{"formula": "monoclinic HfO₂", "sg": "P2₁/c", "case": "S–Ca defect pair (SO–CaHf)", "xc": "PBE0", "binding energy (positive if they attract) (Ca_Hf(-2) + S_O(+4) → Ca_Hf–S_O(+2)) [eV]": 2.74, "binding energy (positive if they attract) (Ca_Hf(-2) + S_O(+2) → Ca_Hf–S_O(0)) [eV]": 1.76, "binding energy (positive if they attract) (Ca_Hf(-2) + S_O(0) → Ca_Hf–S_O(-2)) [eV]": 0.38}